Calculated properties

Task: estimate the r²SCAN+rVV10 result for orthorhombic SrSn2Cl6 (No. 62).
Answer: calculated energy band gap 3.5 eV